First-principles data

DFT (r2SCAN) gives BaCaCuSr$_2$ (space group P4/mmm) a Ba 5p electron count per atom (filled states) of 6.0, a DOS-weighted average of E − E$_F$ over occupied Ba 5p states of -14.79 eV, a Cu 3d electron count per atom (filled states) of 9.9 and a DOS-weighted average of E − E$_F$ over occupied Cu 3d states of -3.02 eV.